Calculated properties

a-Ga-Zn-O (cation ratio Ga:Zn = 5:1), O atom (bonded to 2 Ga and 1 Zn; 2.66 Å from the defect) at an O vacancy holding one H (charge -1; as H on metal; the missing O was bonded to 3 Ga; nearest metals Ga at 1.9 Å, Ga at 2.0 Å, Ga at 2.5 Å, Ga at 2.9 Å and Zn at 3.0 Å)
functional: HSE06 on r2SCAN geometries
remark: such values missed their lab check; a learned potential made the glass; metals trap two of the electrons; includes a lasting rearrangement of the glass
nuclear quadrupole coupling constant C_Q of ¹⁷O: 4.71 MHz